Simulation summary

We ran r2SCAN+rVV10 on the band of the Ga-O stretch of O bonded to Ga and Hf (mixed with the bend of OH bonded to Hf; the lower in wavenumber of 2 such; 2 modes per cell) at the reacting site after the step Hf-O-H* + GaMe3 → Hf-O-GaMe2* + CH4 (earlier: HfCl4 binds at O-H and loses Cl as HCl, then H2O replaces the grafted group's Cl with OH, releasing HCl (three times)) on alpha-cristobalite SiO2 (101) surface carrying 4.9 × 10¹⁴ single silanols/cm² (1.6 nm² per periodic cell) (remark: the product may have lower forms; less sure, as it couples to atoms that were held) and found that its band composition (share of the assigned motion) is 21 %.